Simulation summary

- BiPb$_3$Pt (P4$_2$/mnm): r²SCAN+rVV10 d$_{NN}$(Pt–Pt) 2.80 Å, shortest Pt–Bi bond length 2.82 Å, shortest Pt–Pb bond length 2.94 Å
- Cl$_9$Nb$_2$S$_4$Tl$_5$ (Immm): r²SCAN+rVV10 d$_{NN}$(S–S) 2.01 Å, shortest Nb–S bond length 2.50 Å, shortest Nb–Cl bond length 2.53 Å, shortest Tl–Cl bond length 3.09 Å